Q: What does MACE-MPA-0 (machine-learned potential) give for substitutional antimony on the aluminum site in MoSi2-type Au<sub>2</sub>Al (sublattice concentration 1/9)?
A: The substitution energy is 1.59 eV.

Task: estimate the PBEsol result for substitutional boron in hexagonal-diamond Ge in P6<sub>3</sub>/mmc (sublattice concentration 1/48) (remark: doubtful).
Answer: substitution energy 0.73 eV